Simulation summary

- ordered Ga0.8Al0.2As (Cm, monoclinic): HSE06@PBE calculated E_gap 1.49 eV; vs lab value: Ga0.8Al0.2As (alloy, F-43m): band gap = 1.7 eV (film, host layers of quantum well solar cell)
- AsGe14Sn6 (Cm, monoclinic), near pair: r2SCAN meta-GGA unit-cell parameter a 7.261 Å, b-axis lattice constant 12.57 Å, unit-cell edge length c 24.53 Å, shortest As–As distance 2.862 Å
- B2IrO6Rh (R-3, rhombohedral), Pt substitutional on Ir (Pt_Ir), substitution level 1/4: MS0 (remark: doubtful: it includes the strain energy of another functional's geometry) energy of substitution 1.16 eV
- CuHf2Pd (P4/mmm, tetragonal), (110) facet, 6.9 Å slab: r2SCAN+SOC electronic density of states near the Fermi level (within about 0.2 eV) 1.267 states/eV per atom